DFT results

Formula & Symmetry & Case & Theory & Result \\
\hline
SnGaNi$_6$ & P$\bar{6}$m2 & point defect V$_\text{Ni}^{×}$ (site 2 of 2), 24-atom supercell & LDA & electronic density of states near the Fermi level (within about 0.4 eV) 0.899 states/eV per atom \\
LiAg2Ga & Fm-3m & - & PBEsol & electronic density of states near the Fermi level (within about 0.4 eV) 0.293 states/eV per atom \\
TaSiC$_2$ & P3m1 & point defect Al$_\text{Si}$ (site 3 of 3), with 16.7% aluminum & AM05 & electronic density of states near the Fermi level (within about 0.4 eV) 0.313 states/eV per atom \\
CsCl-type HgCa & Pm$\bar{3}$m & - & r2SCAN & electronic density of states near the Fermi level (within about 0.4 eV) 0.538 states/eV per atom \\
Sn$_2$Au$_7$Rb$_2$Cs$_2$ & R3m & - & r2SCAN & electronic density of states near the Fermi level (within about 0.4 eV) 0.251 states/eV per atom; mixing energy relative to Cs$_4$Au$_7$Sn$_2$ and Rb$_4$Au$_7$Sn$_2$ in the R$\bar{3}$m structure 0.649 meV atom⁻¹ \\
SnGe & Pmma & point defect In$_\text{Sn}$, with 25% indium & PBEsol & electronic density of states near the Fermi level (within about 0.4 eV) 0.174 states/eV per atom \\
Ni$_7$PdGe$_4$Si$_4$ & Pm & point defect In$_\text{Ge}$ (site 2 of 4), with 25% indium & AM05 & electronic density of states near the Fermi level (within about 0.4 eV) 0.312 states/eV per atom \\
FeHfGe & P31m & point defect V$_\text{Ge}^{×}$ (next to 6 Fe and 3 Hf), 27-atom supercell & r2SCAN & electronic density of states near the Fermi level (within about 0.4 eV) 0.568 states/eV per atom; spin polarization near the Fermi level -33.63 %; total spin magnetic moment of the cell 16.8 μ_B; largest local magnetic moment (spin contribution) 2.291 μ_B \\